{"compound": "fluorinated anatase TiO2(101), with 5.2 terminal F and 5.2 bridging F per nm²", "system": "recoil ejection of O from the surface, O atom 1.99 Å below the topmost atom, with 3 O-Ti bonds to the surface, 11.64 eV recoil along the outward surface normal, 1.16 nm² cell, 0 K, single trajectory", "method": "r²SCAN molecular dynamics", "net upward shift of the oxygen atom 4.6 fs into the trajectory [Å]": 0.54, "net upward shift of the oxygen atom 9.59 fs into the trajectory [Å]": 1.07, "net upward shift of the oxygen atom 14.62 fs into the trajectory [Å]": 1.51, "net upward shift of the oxygen atom 22.68 fs into the trajectory [Å]": 2.04, "net upward shift of the oxygen atom 32.88 fs into the trajectory [Å]": 2.57, "net upward shift of the oxygen atom 43.87 fs into the trajectory [Å]": 3.00}
{"compound": "initially bare cubic TaN(100), then modified (added O: 5.2 per nm²)", "system": "recoil ejection of O from the surface, kick along the outward normal to the O atom, which has 2 O-Ta bonds to the surface and is outermost, 0.77 nm² cell at 0 K, one trajectory after a recoil of 8.864 eV", "method": "r²SCAN molecular dynamics", "net upward shift of the oxygen atom 5.39 fs into the trajectory [Å]": 0.54, "net upward shift of the oxygen atom 11.87 fs into the trajectory [Å]": 1.06, "net upward shift of the oxygen atom 20.43 fs into the trajectory [Å]": 1.59, "net upward shift of the oxygen atom 29.12 fs into the trajectory [Å]": 2.01, "net upward shift of the oxygen atom 41.64 fs into the trajectory [Å]": 2.52, "net upward shift of the oxygen atom 58.81 fs into the trajectory [Å]": 3.08}